gaseous Co(acac)(CO) (name: (acetylacetonato)(carbonyl)cobalt) was studied in PBE0-D3(BJ)//ωB97X-D3(BJ) (remark: not checked against measurements), where its IE_v equals 7.61 eV, its IE_ad equals 7.03 eV and its vertical detachment energy (VDE) of the anion equals 1.07 eV.

Within r2SCAN-D4//ωB97X-D3(BJ), gaseous Cr(CO)5(SMe2) (name: pentacarbonyl(dimethyl sulfide)chromium) (remark: not checked against measurements; the double hybrid and the other functionals disagree) is found to have an IE_v of 7.69 eV and an IE_ad of 7.54 eV.